[PBEsol] TaNiCuSi2 [I-4m2]: B_0 = 203 GPa
[PET-OMAD-S (machine-learned potential)] InGa4As5 [I-4]: B_0 = 61 GPa
[HSE06] Rh4Cu [I4/m]: B_0 = 253 GPa
[HSE06] Nb2Ni3Co [R-3m]: B_0 = 235 GPa
[r2SCAN] SrCaY2Au4Zn4 [C2/m]: B_0 = 67 GPa
[PET-OMat-S (machine-learned potential)] Ge3Si11 [I-4m2]: B_0 = 81 GPa
[PET-OMat-S (machine-learned potential)] AgCu2AuSn2 [I4mm]: B_0 = 80 GPa
[PET-OMAD-S (machine-learned potential)] CuSi2P3 [Imm2]: B_0 = 102 GPa
[PET-OMat-S (machine-learned potential)] Y2ZrAg3 [P-3m1]: B_0 = 72 GPa
[PET-OMat-S (machine-learned potential)] Sr2SiO4 [I4/mmm]: B_0 = 125 GPa
[HSE06] TaSiP [P4/nmm]: B_0 = 193 GPa
[MACE-MPA-0 (machine-learned potential)] Cs2SeN2 [R-3m] (remark: doubtful: it relaxed to a cell whose proportions differ from the given one's by over 8%): B_0 = 15 GPa
[PBEsol] Ba2AgAs [R3m]: B_0 = 23 GPa
[PBEsol] Zr3NbN4 [Pm-3m]: B_0 = 284 GPa
[PBEsol] Rb2InScS4 [P-3m1]: B_0 = 50 GPa
[PBEsol] BaPbCl4 [P4/mmm]: B_0 = 38 GPa
[SevenNet-l3i5 (machine-learned potential)] La6Zn4AlIn [I4/mmm]: B_0 = 48 GPa
[PET-OMAD-S (machine-learned potential)] ZnHg3SSe2Te [Pmm2]: B_0 = 50 GPa
[EAM (force field)] ZrAg5 [Cmmm]: B_0 = 98 GPa
[PBEsol] LuMoN3 [Cmcm]: B_0 = 161 GPa
[PET-MAD-S 1.6+D3(BJ) (machine-learned potential)] CsAg2RhF6 [R-3]: B_0 = 40 GPa
[PBEsol] K2PbSeTe [P2_1/m]: B_0 = 14 GPa
[PBEsol] CuHfP2 [P4/nmm]: B_0 = 153 GPa
[MACE-MPA-0 (machine-learned potential)] Y5Sc3O4 [C2]: B_0 = 91 GPa